Relaxed structures from a DFT study of these cases:
- a Si dangling bond (backed by two Si and one O) with Sb in place of the Si near the interface of HfO2 on Si(001)
- a Si dangling bond (backed by two Si and one O) near the interface of HfO2 on Si(001)

They can include metastable forms and reference structures, such as a clean host or a free molecule. Learned potentials proposed many of the starting structures, and made any amorphous part.

A periodic cell (H3Hf39O90SbSi103, charge -2), relaxed in r2SCAN:
236
Lattice="10.8885 0 0 0 10.8885 0 -0.3885 -0.5417 31.6355" pbc="T T T"
O 1.324 4.208 0.215
Si 0.634 10.745 0.156
Sb 3.119 7.536 0.334
Si 7.81 8.445 0.34
Si 2.545 3.144 0.529
Si 5.502 10.74 0.559
Si 7.571 3.194 0.731
Si 5.963 5.016 0.734
Si 0.095 5.214 0.658
Si 9.669 9.52 1.522
Si 1.366 1.454 1.72
Si 3.991 9.441 1.806
Si 6.719 1.355 1.902
Si 9.423 4.038 1.931
Si 4.121 4.161 1.914
Si 1.299 6.772 1.917
Si 6.834 6.855 1.867
Si 8.254 10.832 3.036
Si 2.645 0 3.105
Si 10.772 8.165 3.129
Si 10.833 2.648 3.195
Si 5.391 8.164 3.194
Si 5.327 2.661 3.273
Si 2.671 5.442 3.254
Si 8.163 5.498 3.269
Si 9.476 1.291 4.539
Si 1.264 9.529 4.488
Si 6.835 9.51 4.479
Si 3.986 1.281 4.585
Si 1.326 4.022 4.568
Si 6.734 4.078 4.552
Si 4.028 6.81 4.577
Si 9.53 6.813 4.611
Si 5.425 -0.057 5.871
Si 10.814 -0.048 5.917
Si 2.64 2.65 5.943
Si 8.101 2.682 5.881
Si -0.021 5.405 5.924
Si 5.364 5.421 5.928
Si 2.629 8.166 5.885
Si 8.12 8.157 5.915
Si 9.464 4.047 7.245
Si 4.024 9.495 7.238
Si 1.27 1.311 7.288
Si 6.732 1.328 7.266
Si 3.999 4.043 7.289
Si 1.306 6.783 7.291
Si 6.738 6.795 7.261
Si 9.456 9.493 7.303
Si 2.652 -0.047 8.607
Si -0.089 2.689 8.629
Si 5.362 2.675 8.643
Si 8.097 5.414 8.594
Si 5.347 8.123 8.621
Si 8.075 -0.038 8.653
Si 2.645 5.406 8.665
Si -0.085 8.12 8.657
Si 3.966 1.312 9.996
Si 9.44 1.342 9.997
Si 1.256 4.038 10.021
Si 6.737 4.073 9.963
Si 9.43 6.744 10.008
Si 4.017 6.765 10.02
Si 1.299 9.491 9.982
Si 6.677 9.484 10.007
Si -0.061 -0.022 11.325
Si 8.083 2.732 11.333
Si 8.013 8.073 11.348
Si 5.292 -0.051 11.373
Si 2.609 2.66 11.383
Si -0.105 5.393 11.396
Si 5.372 5.381 11.366
Si 2.632 8.13 11.354
Si 6.639 1.415 12.621
Si 9.414 9.484 12.577
Si 3.994 4.021 12.716
Si 1.295 6.762 12.716
Si 1.252 1.31 12.786
Si 9.418 4.043 12.786
Si 6.68 6.716 12.797
Si 3.935 9.47 12.783
Si 8.033 0.023 13.805
Si -0.151 8.136 13.958
Si 5.317 2.678 14.131
Si 2.686 5.396 14.083
Si 5.263 8.063 14.135
Si 2.584 -0.054 14.195
Si -0.083 2.703 14.161
Si 8.04 5.35 14.201
Si 6.715 9.578 15.149
Si 9.281 1.298 15.3
Si 9.502 6.756 15.405
Si 1.149 9.407 15.45
Si 1.34 4.083 15.502
Si 3.996 1.288 15.565
Si 6.628 4.01 15.612
Si 3.952 6.705 15.63
Si 8.124 8.313 16.437
Si 10.33 10.57 16.58
Si 0.356 5.845 16.722
Si 2.012 7.593 16.662
Si 5.58 -0.034 16.753
Si 7.719 2.275 16.781
Si 2.916 2.942 16.878
Si 5.151 5.181 17.104
O 9.181 9.456 17.207
O 6.675 1.085 17.316
O 6.973 7.601 17.299
O 4.036 3.994 17.559
O 10.546 0.411 18.039
H 8.416 2.811 17.976
O 5.022 9.874 17.962
H 2.206 8.014 18.067
O -0.031 5.397 18.222
O 2.299 2.316 18.251
O 5.707 5.745 18.537
Hf 5.96 7.969 19.011
Hf 9.167 10.242 19.334
O 7.677 8.963 19.365
Hf 0.959 1.408 19.461
O 1.665 10.311 19.531
O 3.907 7.909 19.582
Hf 3.675 10.019 19.721
O 10.519 2.836 19.765
O 8.525 6.124 19.819
O 8.022 0.922 19.901
O 4.303 1.088 19.892
Hf 10.066 4.852 19.968
O 5.942 3.028 20.063
Hf 3.895 3.192 20.225
O 10.08 8.747 20.292
O 2.443 4.582 20.468
Hf 6.801 4.953 20.493
O 8.469 3.774 20.707
O 6.483 7.122 20.744
O 5.479 9.773 20.655
O 10.447 0.383 20.769
Hf 6.192 0.945 20.801
O 2.046 1.995 21.054
O 4.775 5.079 21.069
Hf 3.318 6.655 21.158
Hf 8.341 7.866 21.178
Hf 9.17 1.999 21.418
O 0.302 5.305 21.525
Hf 0.837 9.592 21.465
O 1.498 7.656 21.559
O 2.934 10.073 21.632
O 7.702 9.857 21.82
O 3.99 2.9 22.233
O 7.267 1.928 22.252
Hf 1.619 3.843 22.278
O 9.085 6.359 22.403
O 4.392 7.702 22.361
O -0.259 2.867 22.54
O 6.841 4.898 22.545
O 5.164 0.488 22.665
Hf 3.119 0.863 22.788
O 10.207 8.752 22.849
Hf 5.681 9.152 22.789
O 2.977 5.467 22.927
Hf 0.117 6.783 22.997
O 1.065 -0.155 23.189
O 7.382 7.974 23.239
Hf 4.927 4.555 23.253
O 9.255 0.786 23.361
O 2.003 2.32 23.683
Hf 8.634 9.793 23.701
Hf 7.785 6.024 24.025
Hf 0.181 1.534 24.094
O 0.807 5.071 24.059
Hf 6.68 1.469 24.158
O 1.586 7.754 24.317
O 6.739 10.364 24.285
O 5.731 3.177 24.461
O 5.662 6.033 24.502
O 3.206 -0.168 24.564
O 9.857 6.679 24.828
O 4.93 8.706 24.801
Hf 2.557 6.037 24.973
O 3.582 4.299 25.095
O 8.486 4.428 25.219
Hf 1.55 9.578 25.293
O 0.217 2.908 25.545
O 7.939 1.543 25.75
O 8.773 9.626 25.695
O 0.606 0.42 25.769
O 5.118 1.252 25.799
Hf 10.464 4.841 25.782
O 7.573 7.039 25.846
Hf 5.613 7.312 26.101
Hf 4.505 10.252 26.124
Hf 4.382 3.034 26.378
O 1.346 5.753 26.549
O 3.636 6.841 26.5
Hf 9.303 7.782 26.586
O 0.219 8.719 26.693
O 2.837 9.405 26.776
Hf 7.773 3.304 26.903
O 5.935 4.244 26.865
O 6.116 9.238 27.08
Hf 7.913 -0.106 27.308
O 2.465 2.736 27.312
Hf 0.448 1.841 27.37
O 9.754 3.415 27.367
O 9.822 6.014 27.514
O 9.725 0.549 27.842
O 7.001 1.724 28.01
O 6.033 6.799 28.13
O 4.225 0.241 28.182
Hf 2.319 6.75 28.154
O 8.799 8.942 28.194
O 1.353 0.235 28.498
Hf -0.151 9.746 28.605
O 4.683 2.991 28.677
O 7.796 4.355 28.745
O 3.652 5.334 28.715
Hf 5.814 4.928 28.863
Hf 10.081 4.654 29.038
O 1.498 8.467 28.996
O 0.506 2.987 29.104
Hf 2.487 3.647 29.131
O 1.166 5.388 29.125
O 6.85 -0.401 29.174
Hf 6.246 8.534 29.227
Hf 5.504 1.171 29.286
O 4.258 8.515 29.348
Hf 2.864 9.984 29.446
O 7.484 7.396 30.434
O 10.194 10.186 30.475
O 2.843 2.419 30.69
O 4.539 0.048 30.823
O 5.464 4.803 30.786
H 7.417 2.27 30.909
O 9.821 5.123 30.942
O 1.781 10.068 31.192
O 6.227 9.084 31.611

A periodic cell (H3Hf39O90SbSi103, charge -1, net moment 1 μB), relaxed in r2SCAN:
236
Lattice="10.8885 0 0 0 10.8885 0 -0.3885 -0.5417 31.6355" pbc="T T T"
O 6.643 9.648 0.009
O 1.342 4.234 0.234
Si 0.641 10.721 0.16
Si 7.827 8.462 0.344
Sb 3.104 7.62 0.362
Si 2.548 3.146 0.522
Si 0.091 5.22 0.649
Si 5.53 10.768 0.557
Si 7.598 3.212 0.729
Si 5.986 5.02 0.718
Si 9.682 9.527 1.532
Si 1.368 1.456 1.706
Si 6.737 1.383 1.902
Si 4.138 4.15 1.907
Si 9.432 4.057 1.942
Si 1.27 6.788 1.932
Si 6.854 6.866 1.866
Si 4.028 9.502 1.853
Si 8.265 -0.03 3.037
Si 2.641 0.029 3.13
Si 10.84 2.657 3.188
Si 2.702 5.458 3.246
Si 5.415 8.165 3.215
Si 10.775 8.193 3.16
Si 5.35 2.682 3.284
Si 8.168 5.512 3.283
Si 9.484 1.311 4.545
Si 1.325 4.047 4.548
Si 1.274 9.549 4.511
Si 6.846 9.541 4.478
Si 3.994 1.313 4.592
Si 6.745 4.097 4.569
Si 4.037 6.826 4.595
Si 9.527 6.832 4.623
Si -0.071 -0.026 5.929
Si 5.431 -0.036 5.875
Si 2.646 2.689 5.94
Si 8.111 2.698 5.892
Si -0.015 5.423 5.924
Si 5.373 5.435 5.944
Si 2.637 8.183 5.899
Si 8.118 8.181 5.923
Si 4.033 9.515 7.244
Si 1.274 1.342 7.287
Si 6.739 1.344 7.274
Si 4.005 4.063 7.301
Si 9.474 4.064 7.251
Si 1.31 6.798 7.299
Si 6.743 6.815 7.27
Si 9.456 9.515 7.312
Si 2.657 -0.022 8.604
Si -0.083 2.708 8.638
Si 5.367 2.69 8.649
Si 8.105 5.432 8.598
Si 5.352 8.143 8.629
Si 8.077 -0.02 8.665
Si 2.648 5.423 8.674
Si -0.084 8.136 8.659
Si 3.97 1.328 10.002
Si 9.445 1.36 10.003
Si 1.261 4.053 10.029
Si 6.742 4.09 9.964
Si 4.02 6.784 10.025
Si 9.435 6.761 10.014
Si 1.302 9.511 9.977
Si 6.681 9.499 10.015
Si -0.057 -0.007 11.328
Si 8.085 2.748 11.337
Si 5.294 -0.037 11.379
Si 2.613 2.674 11.389
Si -0.101 5.408 11.401
Si 5.377 5.396 11.368
Si 2.633 8.149 11.355
Si 8.015 8.087 11.354
Si 6.641 1.429 12.624
Si 9.418 9.498 12.578
Si 3.999 4.034 12.72
Si 1.299 6.776 12.718
Si 1.255 1.323 12.79
Si 9.421 4.057 12.79
Si 6.683 6.728 12.802
Si 3.936 9.484 12.787
Si 8.036 0.036 13.805
Si -0.15 8.147 13.957
Si 5.319 2.687 14.135
Si 2.691 5.409 14.085
Si 5.263 8.074 14.136
Si 2.585 -0.042 14.198
Si -0.081 2.715 14.163
Si 8.041 5.36 14.204
Si 6.715 9.59 15.146
Si 9.281 1.309 15.301
Si 9.503 6.766 15.404
Si 1.151 9.415 15.449
Si 1.343 4.093 15.502
Si 3.997 1.297 15.568
Si 6.632 4.018 15.614
Si 3.954 6.716 15.633
Si 8.121 8.32 16.433
Si 10.33 10.577 16.575
Si 0.357 5.854 16.719
Si 2.012 7.603 16.663
Si 5.58 -0.029 16.754
Si 7.719 2.281 16.786
Si 2.917 2.95 16.884
Si 5.153 5.188 17.103
O 9.179 9.463 17.201
O 6.675 1.09 17.317
O 6.97 7.61 17.294
O 4.038 4.003 17.558
O 10.547 0.415 18.034
H 8.417 2.815 17.981
O 5.021 9.875 17.959
H 2.204 8.024 18.067
O -0.032 5.396 18.216
O 2.31 2.323 18.263
O 5.714 5.747 18.536
Hf 5.96 7.966 19.01
Hf 9.17 10.237 19.324
O 7.678 8.959 19.367
Hf 0.958 1.4 19.457
O 1.66 10.303 19.526
O 3.905 7.899 19.577
Hf 3.669 10.008 19.714
O 10.52 2.83 19.768
O 8.521 6.12 19.814
O 8.019 0.909 19.9
O 4.299 1.075 19.894
Hf 10.061 4.845 19.957
O 5.938 3.018 20.053
Hf 3.892 3.177 20.212
O 10.079 8.74 20.282
O 2.437 4.564 20.464
Hf 6.796 4.945 20.481
O 8.464 3.765 20.696
O 6.48 7.117 20.746
O 5.473 9.76 20.651
O 10.445 0.375 20.766
Hf 6.189 0.932 20.796
O 2.041 1.976 21.057
O 4.77 5.068 21.061
Hf 3.315 6.644 21.148
Hf 8.342 7.857 21.17
Hf 9.165 1.993 21.41
O 0.296 5.289 21.517
Hf 0.832 9.58 21.457
O 1.492 7.642 21.557
O 2.927 10.062 21.627
O 7.681 9.846 21.826
O 7.26 1.92 22.246
O 3.991 2.88 22.226
Hf 1.61 3.823 22.265
O 9.077 6.34 22.395
O 4.383 7.69 22.357
O -0.265 2.849 22.543
O 6.835 4.88 22.537
O 5.163 0.471 22.669
Hf 3.117 0.849 22.781
O 10.189 8.732 22.832
Hf 5.68 9.136 22.779
O 2.973 5.448 22.915
Hf 0.106 6.768 22.984
O 1.056 -0.182 23.195
Hf 4.923 4.531 23.238
O 7.379 7.958 23.243
O 9.242 0.772 23.361
O 1.998 2.299 23.679
Hf 8.627 9.777 23.697
O 0.797 5.052 24.046
Hf 7.774 6.009 24.012
Hf 0.176 1.509 24.087
Hf 6.679 1.45 24.146
O 1.571 7.738 24.318
O 6.734 10.346 24.298
O 5.729 3.158 24.463
O 5.651 6.014 24.493
O 3.198 -0.191 24.566
O 9.849 6.661 24.821
O 4.924 8.687 24.799
Hf 2.548 6.012 24.941
O 3.571 4.275 25.079
O 8.475 4.408 25.209
Hf 1.553 9.559 25.296
O 0.206 2.882 25.544
O 8.788 9.607 25.694
O 0.6 0.394 25.776
O 5.114 1.235 25.799
O 7.937 1.525 25.751
Hf 10.45 4.814 25.763
O 7.564 7.015 25.846
Hf 5.603 7.289 26.086
Hf 4.506 10.235 26.114
Hf 4.373 3.018 26.36
O 1.334 5.714 26.526
O 3.621 6.817 26.476
Hf 9.294 7.76 26.574
O 0.231 8.678 26.719
O 2.841 9.385 26.791
Hf 7.757 3.292 26.888
O 5.918 4.235 26.859
O 6.12 9.226 27.078
Hf 7.908 -0.116 27.294
O 2.454 2.716 27.306
Hf 0.437 1.821 27.365
O 9.736 3.391 27.365
O 9.818 5.99 27.503
O 9.722 0.52 27.849
O 6.991 1.716 28.002
Hf 2.275 6.72 28.092
O 6.015 6.789 28.126
O 4.217 0.224 28.182
O 8.789 8.918 28.192
O 1.347 0.209 28.514
Hf -0.157 9.719 28.597
O 4.67 2.986 28.68
O 7.777 4.349 28.741
O 3.624 5.336 28.701
Hf 5.795 4.92 28.848
Hf 10.061 4.636 29.025
O 1.52 8.425 29.02
O 0.496 2.975 29.1
Hf 2.474 3.638 29.113
O 1.148 5.38 29.125
O 6.851 -0.404 29.173
Hf 6.274 8.527 29.208
Hf 5.496 1.163 29.271
O 4.298 8.538 29.413
Hf 2.871 9.961 29.434
O 7.501 7.409 30.443
O 10.209 10.159 30.479
O 2.832 2.42 30.684
O 4.54 0.074 30.84
O 5.437 4.83 30.783
H 7.45 2.31 30.908
O 9.814 5.118 30.938
O 1.793 9.954 31.231

A periodic cell (H3Hf39O90SbSi103), relaxed in HSE06:
236
Lattice="10.8885 0 0 0 10.8885 0 -0.3885 -0.5417 31.6355" pbc="T T T"
O 1.39 9.448 0.085
O 1.199 4.152 0.31
Sb 2.652 7.952 0.348
Si 7.655 8.398 0.401
Si 0.184 10.492 0.376
Si 5.4 10.736 0.463
Si 2.407 3.074 0.564
Si 5.844 4.974 0.739
Si 10.866 5.182 0.671
Si 7.455 3.184 0.771
Si 1.227 1.32 1.685
Si 9.354 9.493 1.691
Si 6.559 1.347 1.883
Si 9.308 4.027 1.948
Si 3.985 4.105 1.938
Si 6.708 6.804 1.903
Si 3.961 9.523 1.906
Si 1.121 6.737 2.003
Si 8.041 -0.017 3.123
Si 2.542 0.015 3.172
Si 10.736 2.607 3.16
Si 5.305 8.134 3.245
Si 10.636 8.175 3.208
Si 5.225 2.664 3.3
Si 2.594 5.44 3.284
Si 8.057 5.479 3.304
Si 1.202 4.013 4.542
Si 1.168 9.526 4.53
Si 6.691 9.52 4.539
Si 3.877 1.309 4.626
Si 9.369 1.307 4.555
Si 6.636 4.07 4.582
Si 3.921 6.811 4.625
Si 9.397 6.81 4.657
Si 5.301 -0.042 5.917
Si 10.71 -0.036 5.933
Si 8.011 2.69 5.91
Si 10.768 5.401 5.93
Si 2.527 8.169 5.924
Si 2.535 2.689 5.957
Si 5.275 5.419 5.955
Si 8.002 8.168 5.953
Si 1.171 1.331 7.294
Si 6.646 1.331 7.287
Si 3.908 4.053 7.312
Si 9.375 4.053 7.266
Si 1.21 6.774 7.307
Si 6.641 6.797 7.29
Si 3.919 9.502 7.272
Si 9.362 9.505 7.321
Si 2.558 -0.025 8.617
Si 10.715 2.701 8.644
Si 8.019 5.426 8.609
Si 5.26 8.135 8.64
Si 7.993 -0.026 8.672
Si 5.281 2.686 8.655
Si 2.562 5.417 8.683
Si 10.718 8.127 8.662
Si 3.891 1.32 10.002
Si 9.365 1.351 10.008
Si 1.182 4.044 10.028
Si 6.663 4.082 9.969
Si 3.939 6.776 10.031
Si 9.357 6.753 10.016
Si 1.218 9.501 9.983
Si 6.603 9.491 10.014
Si -0.129 -0.01 11.327
Si 8.02 2.749 11.336
Si 7.945 8.085 11.348
Si 5.228 -0.039 11.372
Si 2.543 2.672 11.382
Si 5.308 5.395 11.367
Si 10.722 5.407 11.396
Si 2.565 8.149 11.357
Si 6.582 1.426 12.613
Si 9.353 9.491 12.57
Si 3.936 4.028 12.708
Si 1.241 6.768 12.712
Si 1.194 1.321 12.781
Si 9.365 4.057 12.783
Si 6.625 6.727 12.793
Si 3.882 9.483 12.778
Si 7.985 0.039 13.792
Si 10.686 8.145 13.94
Si 5.269 2.692 14.114
Si 2.644 5.408 14.074
Si 5.218 8.079 14.125
Si 2.54 -0.035 14.178
Si -0.127 2.721 14.153
Si 7.995 5.368 14.19
Si 6.678 9.59 15.137
Si 9.24 1.312 15.282
Si 9.466 6.767 15.393
Si 1.114 9.412 15.41
Si 3.96 1.302 15.542
Si 1.309 4.09 15.495
Si 6.589 4.022 15.584
Si 3.919 6.713 15.612
Si 8.11 8.343 16.418
Si 10.322 10.593 16.545
Si 1.981 7.607 16.628
Si 5.546 -0.016 16.731
Si 0.331 5.86 16.696
Si 7.676 2.288 16.753
Si 2.907 2.959 16.868
Si 5.137 5.199 17.085
O 9.174 9.483 17.186
O 6.631 1.107 17.292
O 6.977 7.663 17.319
O 4.024 4.015 17.538
H 8.374 2.826 17.945
O 10.586 0.414 18.008
H 2.181 8.034 18.03
O 4.995 9.904 17.952
O -0.033 5.412 18.203
O 2.336 2.312 18.252
O 5.724 5.755 18.509
Hf 5.972 8 19.024
Hf 9.224 10.227 19.297
Hf 0.995 1.396 19.446
O 7.717 8.975 19.406
O 1.672 10.298 19.533
O 3.905 7.897 19.57
Hf 3.678 10.005 19.703
O 10.572 2.836 19.777
O 8.08 0.888 19.883
O 4.328 1.067 19.94
O 8.579 6.144 19.855
O 5.968 3.013 20.046
Hf 10.113 4.854 19.954
Hf 3.94 3.173 20.221
O 10.105 8.75 20.306
Hf 6.828 4.954 20.449
O 2.482 4.567 20.488
O 8.505 3.773 20.643
O 5.487 9.731 20.615
O 6.515 7.119 20.727
O 10.486 0.379 20.765
Hf 6.244 0.895 20.777
O 2.088 1.983 21.052
O 4.813 5.061 21.054
Hf 3.336 6.622 21.134
Hf 8.375 7.847 21.166
Hf 9.21 2.008 21.369
O 0.337 5.279 21.536
Hf 0.852 9.582 21.47
O 1.515 7.649 21.576
O 2.941 10.078 21.625
O 7.613 9.894 21.891
O 7.316 1.931 22.186
O 4.037 2.889 22.245
Hf 1.655 3.816 22.28
O 4.42 7.675 22.321
O 9.136 6.363 22.423
O 6.899 4.949 22.495
O 5.238 0.474 22.642
O -0.226 2.823 22.55
Hf 3.19 0.87 22.739
Hf 5.695 9.117 22.754
O 3.035 5.445 22.931
O 10.186 8.745 22.852
Hf 0.156 6.771 22.997
Hf 5.015 4.538 23.225
O 7.412 7.966 23.241
O 1.079 -0.239 23.257
O 9.232 0.763 23.396
O 2.032 2.263 23.669
Hf 8.616 9.757 23.713
Hf 7.837 6.014 24.023
Hf 0.207 1.484 24.083
Hf 6.773 1.494 24.095
O 0.864 5.05 24.057
O 1.633 7.733 24.345
O 5.975 3.249 24.399
O 6.668 10.361 24.428
O 3.308 -0.251 24.487
O 5.737 5.995 24.519
O 9.933 6.653 24.841
O 4.975 8.589 24.757
Hf 2.614 5.998 24.945
O 3.668 4.252 25.089
O 8.547 4.422 25.222
Hf 1.657 9.585 25.258
O 0.247 2.861 25.541
O 5.126 1.341 25.6
O 8.854 9.611 25.703
O 0.738 0.412 25.787
O 7.984 1.515 25.765
Hf 10.515 4.804 25.77
O 7.656 7.047 25.846
Hf 4.793 10.275 25.887
Hf 5.682 7.257 26.106
Hf 4.381 3.002 26.406
O 1.414 5.659 26.542
O 3.66 6.831 26.49
Hf 9.422 7.776 26.57
O 0.344 8.73 26.721
O 3.061 9.494 26.774
Hf 7.805 3.286 26.858
O 5.944 4.174 26.909
O 6.226 9.191 27.051
Hf 8.021 -0.135 27.311
O 2.516 2.69 27.349
Hf 0.487 1.825 27.358
O 9.784 3.386 27.36
O 9.904 5.991 27.513
O 4.507 0.313 27.946
O 9.835 0.489 27.858
O 7.123 1.697 28.032
Hf 2.337 6.643 28.113
O 6.108 6.73 28.128
O 8.911 8.9 28.215
O 1.437 0.214 28.559
O 7.831 4.325 28.744
O 3.681 5.268 28.679
Hf -0.073 9.729 28.714
O 4.741 2.938 28.778
Hf 3.123 9.925 28.776
Hf 5.856 4.878 28.892
Hf 10.093 4.621 29.026
O 1.649 8.446 28.967
O 0.535 2.97 29.09
O 6.95 -0.45 29.179
Hf 2.508 3.606 29.168
O 1.207 5.349 29.18
Hf 6.374 8.481 29.185
Hf 5.65 1.154 29.281
O 4.398 8.481 29.278
O 7.491 7.375 30.511
O 10.167 10.282 30.52
O 4.492 0.013 30.692
O 2.768 2.434 30.763
O 5.379 4.846 30.814
H 7.284 2.298 30.932
O 9.794 5.108 30.926
O 6.115 9.04 31.619

A periodic cell (H3Hf39O90SbSi103, charge -1, net moment 1 μB), relaxed in HSE06:
236
Lattice="10.8885 0 0 0 10.8885 0 -0.3885 -0.5417 31.6355" pbc="T T T"
O 6.647 9.669 0.052
Si 0.643 10.718 0.171
O 1.324 4.231 0.275
Sb 3.12 7.619 0.414
Si 7.822 8.483 0.369
Si 2.54 3.159 0.548
Si 5.531 10.784 0.58
Si 5.98 5.033 0.736
Si 0.083 5.229 0.663
Si 7.587 3.229 0.769
Si 9.681 9.542 1.548
Si 1.361 1.46 1.716
Si 6.729 1.397 1.931
Si 4.13 4.166 1.925
Si 1.26 6.798 1.948
Si 6.845 6.882 1.881
Si 4.024 9.521 1.874
Si 9.424 4.075 1.964
Si 2.631 0.041 3.146
Si 8.262 -0.02 3.051
Si 10.834 2.665 3.195
Si 5.407 8.178 3.23
Si 10.766 8.205 3.174
Si 5.338 2.697 3.301
Si 2.693 5.47 3.261
Si 8.156 5.526 3.296
Si 1.267 9.558 4.521
Si 6.842 9.551 4.487
Si 3.985 1.324 4.604
Si 9.479 1.323 4.555
Si 1.319 4.053 4.554
Si 6.737 4.109 4.578
Si 4.029 6.838 4.604
Si 9.518 6.843 4.634
Si 5.424 -0.027 5.879
Si 10.809 -0.018 5.935
Si 2.637 2.698 5.948
Si 8.103 2.708 5.896
Si -0.022 5.43 5.927
Si 5.364 5.445 5.95
Si 2.628 8.192 5.906
Si 8.11 8.191 5.931
Si 4.026 9.523 7.245
Si 1.267 1.349 7.291
Si 6.732 1.353 7.274
Si 3.997 4.071 7.304
Si 9.466 4.072 7.252
Si 1.302 6.804 7.3
Si 6.735 6.823 7.273
Si 9.449 9.524 7.316
Si 2.65 -0.017 8.601
Si -0.093 2.714 8.635
Si 5.359 2.696 8.647
Si 8.097 5.438 8.594
Si 5.343 8.15 8.627
Si 8.068 -0.012 8.663
Si 2.639 5.429 8.672
Si -0.092 8.142 8.657
Si 3.963 1.332 9.995
Si 9.436 1.365 9.998
Si 1.252 4.058 10.023
Si 6.734 4.095 9.958
Si 4.012 6.79 10.019
Si 9.427 6.765 10.007
Si 1.294 9.516 9.971
Si 6.673 9.506 10.009
Si -0.067 -0.004 11.318
Si 8.077 2.753 11.328
Si 8.006 8.09 11.341
Si 2.624 8.153 11.345
Si 5.285 -0.034 11.37
Si 2.603 2.675 11.376
Si -0.111 5.412 11.391
Si 5.367 5.399 11.357
Si 6.634 1.433 12.61
Si 9.408 9.499 12.564
Si 3.989 4.034 12.701
Si 1.291 6.778 12.703
Si 1.246 1.325 12.776
Si 9.412 4.059 12.778
Si 6.675 6.732 12.787
Si 3.928 9.486 12.774
Si 8.026 0.035 13.787
Si -0.16 8.146 13.939
Si -0.09 2.716 14.146
Si 5.308 2.69 14.113
Si 2.679 5.407 14.062
Si 5.254 8.074 14.118
Si 2.575 -0.042 14.181
Si 8.032 5.364 14.185
Si 6.705 9.59 15.13
Si 9.275 1.306 15.28
Si 9.495 6.769 15.386
Si 1.139 9.412 15.426
Si 3.99 1.299 15.542
Si 1.335 4.094 15.48
Si 6.619 4.021 15.587
Si 3.944 6.709 15.603
Si 8.115 8.325 16.414
Si 2.004 7.595 16.63
Si 10.322 10.574 16.56
Si 5.569 -0.026 16.734
Si 7.706 2.282 16.748
Si 0.346 5.851 16.699
Si 2.91 2.948 16.857
Si 5.142 5.187 17.079
O 9.171 9.465 17.185
O 6.663 1.097 17.28
O 6.967 7.624 17.28
O 4.029 4.001 17.521
H 8.401 2.813 17.945
O 5.015 9.892 17.949
O 10.55 0.4 18.021
H 2.218 8.016 18.03
O 2.298 2.31 18.225
O -0.047 5.392 18.192
O 5.702 5.748 18.509
Hf 5.964 7.961 19.001
Hf 9.174 10.229 19.316
Hf 0.966 1.396 19.441
O 7.687 8.944 19.367
O 1.67 10.306 19.521
O 3.91 7.905 19.573
Hf 3.679 10.012 19.715
O 10.526 2.822 19.762
O 8.529 6.106 19.825
O 8.024 0.894 19.904
O 4.305 1.08 19.909
Hf 10.069 4.834 19.944
O 5.941 3.014 20.073
Hf 3.9 3.18 20.233
O 10.079 8.741 20.285
O 2.451 4.574 20.473
Hf 6.806 4.937 20.494
O 5.48 9.765 20.648
O 10.454 0.372 20.748
O 8.475 3.757 20.69
O 6.487 7.103 20.728
Hf 6.194 0.93 20.803
O 2.05 1.99 21.04
O 4.78 5.064 21.069
Hf 3.324 6.644 21.149
Hf 8.342 7.848 21.166
Hf 9.176 1.984 21.403
O 0.296 5.282 21.512
Hf 0.834 9.576 21.452
O 1.496 7.639 21.555
O 2.925 10.065 21.62
O 7.683 9.829 21.831
O 3.987 2.885 22.236
O 7.276 1.901 22.255
Hf 1.612 3.823 22.266
O 9.083 6.344 22.403
O 4.393 7.691 22.353
O -0.258 2.839 22.539
O 6.842 4.875 22.544
O 5.165 0.47 22.671
Hf 3.115 0.844 22.778
O 10.202 8.731 22.834
Hf 5.687 9.134 22.782
O 2.981 5.454 22.918
Hf 0.111 6.766 22.982
O 1.069 -0.181 23.189
Hf 4.927 4.533 23.246
O 7.383 7.95 23.24
O 9.267 0.755 23.352
O 1.998 2.295 23.669
Hf 8.63 9.769 23.692
O 0.806 5.053 24.046
Hf 7.784 6.006 24.019
Hf 0.183 1.505 24.085
Hf 6.669 1.444 24.151
O 1.572 7.732 24.319
O 6.744 10.343 24.289
O 5.717 3.148 24.467
O 5.669 6.007 24.501
O 3.207 -0.196 24.562
O 9.855 6.649 24.824
O 4.94 8.682 24.806
Hf 2.548 6.011 24.942
O 3.582 4.28 25.078
O 8.484 4.404 25.223
Hf 1.56 9.558 25.288
O 0.211 2.874 25.547
O 8.789 9.595 25.691
O 0.616 0.394 25.772
O 5.114 1.227 25.812
O 7.931 1.518 25.75
Hf 10.458 4.807 25.767
O 7.574 7.014 25.849
Hf 5.614 7.282 26.093
Hf 4.508 10.224 26.118
Hf 4.379 3.017 26.355
O 1.343 5.712 26.529
O 3.629 6.809 26.477
Hf 9.308 7.755 26.572
O 0.235 8.683 26.719
O 2.845 9.373 26.771
Hf 7.772 3.279 26.899
O 5.928 4.209 26.874
O 6.116 9.208 27.086
Hf 7.928 -0.13 27.299
O 2.469 2.71 27.31
Hf 0.454 1.814 27.365
O 9.752 3.389 27.37
O 9.832 5.983 27.505
O 9.742 0.512 27.846
O 7.016 1.697 28.014
Hf 2.29 6.707 28.095
O 6.019 6.774 28.136
O 4.224 0.197 28.198
O 8.81 8.917 28.186
O 1.361 0.198 28.525
Hf -0.14 9.714 28.6
O 4.682 2.966 28.696
O 7.787 4.337 28.742
O 3.637 5.318 28.7
Hf 5.803 4.9 28.86
Hf 10.079 4.631 29.029
O 1.538 8.417 29.018
O 0.512 2.972 29.095
Hf 2.486 3.628 29.12
O 1.167 5.368 29.129
O 6.861 -0.423 29.17
Hf 6.268 8.516 29.211
Hf 5.513 1.141 29.268
O 4.301 8.53 29.44
Hf 2.877 9.951 29.461
O 7.492 7.433 30.471
O 10.224 10.15 30.485
O 2.821 2.441 30.713
O 5.45 4.82 30.796
O 4.555 0.081 30.854
O 9.827 5.114 30.939
H 7.446 2.322 30.953
O 1.792 9.934 31.254
